DFT results

formula & system & theory & remark & EB(Zr 3d5/2) (adsorbate-free surface E_vac = 0, calibrated to one experimental line) [eV] \\
\hline
hydroxylated (-111) surface of monoclinic ZrO2 with 4.5 bridging OH groups per nm² & surface Zr atom (bonded to 7 O, and to O of the adsorbate; 1.2 Å below the adsorbate-free surface's top heavy atom) beside intact adsorbed RuCpEt(CO)2, adsorbed at a surface density of 0.75 × 10¹⁴ per cm² & r²SCAN ΔSCF on r²SCAN+rVV10 geometries & its lab check passed, but had no case like this; its calibration, in a metal, may not carry over; less sure for a transition metal in a compound & 186.61 \\